Calculations on B2 TiCu (Pm-3m) (CsCl-type starting geometry) with MACE-MPA-0 (machine-learned potential) yield an energy relative to the CuPt type structure of -135.8 meV/atom.

Calculations on the Ta-Cu compound TaCu (Pm-3m) (CsCl-type starting geometry) with DFT-PBEsol (remark: doubtful: it includes the strain energy of another functional's geometry) yield an energy relative to the CuPt type structure of -85.28 meV/atom.

With DFT (LDA), we obtain for tetrataenite (FeNi) (remark: doubtful: it includes the strain energy of another functional's geometry) an energy relative to the CuPt type structure of -55.29 meV/atom.

With DFT-PBEsol, we obtain for the Fe-Pd compound FePd (Pm-3m) (remark: not the ground state; doubtful: it includes the strain energy of another functional's geometry) an energy relative to the CuPt type structure of 62.71 meV/atom.

Calculations on B2 MgSc (CsCl-type starting geometry) with WC (remark: doubtful: it includes the strain energy of another functional's geometry) yield an energy relative to the CuPt type structure of -56.12 meV/atom.

Calculations on RuRh (Pm-3m) with MACE-MPA-0 (machine-learned potential) yield an energy relative to the CuPt type structure of 434.3 meV/atom.

With revPBE, we obtain for PtAu (P-6m2) (remark: doubtful: it includes the strain energy of another functional's geometry) an energy relative to the CuPt type structure of 17.39 meV/atom.

Calculations on the Rh-Co compound RhCo (P-6m2) with DFT-r2SCAN (remark: doubtful: it includes the strain energy of another functional's geometry) yield an energy relative to the CuPt type structure of -22.25 meV/atom.

With DFT-PBEsol, we obtain for the Ni-Cu compound NiCu (Cmmm) an energy relative to the CuPt type structure of 54.03 meV/atom.

Calculations on AuAg (Pm-3m) with DFT-PBEsol (remark: doubtful: it includes the strain energy of another functional's geometry) yield an energy relative to the CuPt type structure of 43.15 meV/atom.

With MACE-MPA-0 (machine-learned potential), we obtain for the Ti-In compound TiIn (Pm-3m) an energy relative to the CuPt type structure of -17.94 meV/atom.

With EAM (force field), we obtain for B2 TiAl (Pm-3m) an energy relative to the CuPt type structure of 18.40 meV/atom.

With PW91, we obtain for the Hf-Nb compound HfNb (Pm-3m) (remark: doubtful: it includes the strain energy of another functional's geometry) an energy relative to the CuPt type structure of -91.11 meV/atom.

Calculations on B2 CoFe (Pm-3m) with EAM (force field) yield an energy relative to the CuPt type structure of -30.49 meV/atom.

With PBE+D3(BJ), we obtain for beta-brass (CuZn) (remark: doubtful: it includes the strain energy of another functional's geometry) an energy relative to the CuPt type structure of -35.55 meV/atom.

With DFT (LDA), we obtain for MgAl (P-6m2) (remark: doubtful: it includes the strain energy of another functional's geometry) an energy relative to the CuPt type structure of 14.85 meV/atom.